hydroxylated (-111) face of monoclinic-phase ZrO2 bearing 4.5 bridging OH groups per square nanometer, surface Zr atom (bonded to 6 O, and to 2 O of the adsorbate; 1.1 Å below the adsorbate-free surface's top heavy atom) beside reacted acetylacetone (enol) (split into C5H7O2 (on Zr) and H (on O)), 0.75 nm⁻² coverage / HSE06 ΔSCF on r²SCAN+rVV10 geometries (remark: its lab check passed, but had no case like this; its calibration, in a metal, may not carry over; other products may be lower; less sure for a transition metal in a compound) / zirconium 3d5/2 ionisation energy referred to the adsorbate-free surface's vacuum level after calibration against a single measured line: 186.62 eV
bare Mo(110), Zr atom (bonded to 3 N and 5 C) of intact adsorbed ZrCp(NMe2)3, coverage 0.89 per nm² / PBEsol ΔSCF on r²SCAN+rVV10 geometries (remark: its lab check passed, but had no case like this; its calibration, in a metal, may not carry over; less sure for a transition metal in a compound) / Zr 3d5/2 XPS peak position on a Fermi-referenced binding-energy scale calibrated with one measured line: 180.15 eV
pristine ZrN (100) facet, surface Zr atom (bonded to 6 N; 2.3 Å below the surface's top heavy atom; one of 13 alike) / RPBE ΔSCF on r²SCAN+rVV10 geometries (remark: its lab check passed, but had no case like this; its calibration, in a metal, may not carry over) / Zr 3d5/2 XPS peak position on a Fermi-referenced binding-energy scale calibrated with one measured line: 179.51 eV
clean (010) face of orthorhombic NiSi (Pnma, shortest axis b), Zr atom (bonded to 4 Cl, and to 2 Si and 3 Ni of the surface) of intact adsorbed ZrCl4, 0.89 nm⁻² coverage / PBEsol ΔSCF on r²SCAN+rVV10 geometries (remark: its lab check passed, but had no case like this; the thin slab distorts; the surface is metastable, as it has a lower form; its calibration, in a metal, may not carry over; a bond of the surface opens; less sure for a transition metal in a compound) / Zr 3d5/2 XPS peak position on a Fermi-referenced binding-energy scale calibrated with one measured line: 180.54 eV
bare Ir(111), Zr atom (bonded to 4 Cl, and to 2 Ir of the surface) of intact adsorbed ZrCl4, coverage 0.98 per nm² / PBEsol ΔSCF on r²SCAN+rVV10 geometries (remark: its lab check passed, but had no case like this; its calibration, in a metal, may not carry over; less sure for a transition metal in a compound) / Zr 3d5/2 XPS peak position on a Fermi-referenced binding-energy scale calibrated with one measured line: 180.24 eV
bare C54-TiSi2(001), Zr atom (bonded to 4 Cl, and to 2 Si and 2 Ti of the surface) of intact adsorbed ZrCl4, coverage 0.64 per nm² / RPBE ΔSCF on r²SCAN+rVV10 geometries (remark: its lab check passed, but had no case like this; the thin slab distorts; the surface is metastable, as it has a lower form; partly dissociated, with a bond stretched by over 18%; its calibration, in a metal, may not carry over; less sure for a transition metal in a compound) / Zr 3d5/2 XPS peak position on a Fermi-referenced binding-energy scale calibrated with one measured line: 179.66 eV
clean CoSi2(111) surface with Si–Co–Si trilayer termination, Zr atom (bonded to 3 N and 5 C) of intact adsorbed ZrCp(NMe2)3, 0.91 nm⁻² coverage / PBEsol ΔSCF on r²SCAN+rVV10 geometries (remark: its lab check passed, but had no case like this; its calibration, in a metal, may not carry over; less sure for a transition metal in a compound) / Zr 3d5/2 XPS peak position on a Fermi-referenced binding-energy scale calibrated with one measured line: 180.87 eV
bare Si(100) slab with p(2×2) dimer buckling, Zr atom (in Cl2Zr; bonded to 2 Cl, and to 3 Si of the surface) of reacted ZrCl4 (split into Cl2Zr (on Si) and 2 × Cl (on Si)), 0.85 nm⁻² coverage / HSE06 ΔSCF on r²SCAN+rVV10 geometries (remark: its lab check passed, but had no case like this; its calibration, in a metal, may not carry over; other products may be lower; less sure, as electrons probably drifted into a level that the hole pulls down; less sure for a transition metal in a compound) / zirconium 3d5/2 ionisation energy referred to the adsorbate-free surface's vacuum level after calibration against a single measured line: 185.61 eV
hydroxyl-covered monoclinic HfO2(-111) with OH densities of 2.3 nm⁻² (terminal) and 2.3 nm⁻² (bridging), Zr atom (bonded to 4 Cl, and to 2 O of the surface) of intact adsorbed ZrCl4, 0.76 nm⁻² coverage / r²SCAN ΔSCF on r²SCAN+rVV10 geometries (remark: its lab check passed, but had no case like this; its calibration, in a metal, may not carry over; at best metastable, as a reacted form is lower; a bond of the surface opens; less sure for a transition metal in a compound) / zirconium 3d5/2 ionisation energy referred to the adsorbate-free surface's vacuum level after calibration against a single measured line: 187.38 eV
α-quartz SiO2(0001) with 9.7 geminal silanols per nm², Zr atom (bonded to 4 Cl, and to 2 O of the surface) of intact adsorbed ZrCl4, coverage 0.70 per nm² / HSE06 ΔSCF on r²SCAN+rVV10 geometries (remark: its lab check passed, but had no case like this; its calibration, in a metal, may not carry over; less sure for a transition metal in a compound) / zirconium 3d5/2 ionisation energy referred to the adsorbate-free surface's vacuum level after calibration against a single measured line: 188.10 eV
bare α-Al2O3 (0001) substrate, Zr atom (bonded to 3 N and C, and to 3 O of the surface) of intact adsorbed ZrCp(NMe2)3, 0.73 nm⁻² coverage / PBEsol ΔSCF on r²SCAN+rVV10 geometries (remark: its lab check passed, but had no case like this; partly dissociated, with a bond stretched by over 18%; its calibration, in a metal, may not carry over; at best metastable, as a reacted form is lower; less sure for a transition metal in a compound) / zirconium 3d5/2 ionisation energy referred to the adsorbate-free surface's vacuum level after calibration against a single measured line: 186.43 eV
bare Rh(111), Zr atom (bonded to 3 N and 5 C) of intact adsorbed ZrCp(NMe2)3, coverage 1.01 per nm² / RPBE ΔSCF on r²SCAN+rVV10 geometries (remark: its lab check passed, but had no case like this; its calibration, in a metal, may not carry over; less sure for a transition metal in a compound) / Zr 3d5/2 XPS peak position on a Fermi-referenced binding-energy scale calibrated with one measured line: 180.44 eV
amorphous InGaZnO4 with 6.9 OH per nm², Zr atom (bonded to 4 N, and to O of the surface) of intact adsorbed Zr(NMe2)4, coverage 0.86 per nm² / r²SCAN ΔSCF on r²SCAN+rVV10 geometries (remark: its lab check passed, but had no case like this; one small patch, and a learned potential made the glass; the surface is metastable, as it has a lower form; its calibration, in a metal, may not carry over; at best metastable, as a reacted form is lower; less sure for a transition metal in a compound) / zirconium 3d5/2 ionisation energy referred to the adsorbate-free surface's vacuum level after calibration against a single measured line: 185.45 eV
β-Si3N4(0001) with 6.0 NH2 and 6.0 NH per nm², Zr atom (in C4H14N3Zr; bonded to 3 N, and to 2 N of the surface) of the adsorbed product of the step N-Zr(NMe2)3* + NH3 → N-Zr(NH2)(NMe2)2* + HNMe2 (earlier: Zr(NMe2)4 binds at N-H and loses NMe2 as HNMe2), coverage 0.67 per nm² / HSE06 ΔSCF on r²SCAN+rVV10 geometries (remark: its lab check passed, but had no case like this; its calibration, in a metal, may not carry over; the product may have lower forms; less sure for a transition metal in a compound) / zirconium 3d5/2 ionisation energy referred to the adsorbate-free surface's vacuum level after calibration against a single measured line: 184.14 eV
pristine MgO (100) facet, Zr atom (bonded to 3 N and 5 C, and to O of the surface) of intact adsorbed ZrCp(NMe2)3, 0.71 nm⁻² coverage / HSE06 ΔSCF on r²SCAN+rVV10 geometries (remark: its lab check passed, but had no case like this; its calibration, in a metal, may not carry over; a bond of the surface opens; less sure for a transition metal in a compound) / zirconium 3d5/2 ionisation energy referred to the adsorbate-free surface's vacuum level after calibration against a single measured line: 185.58 eV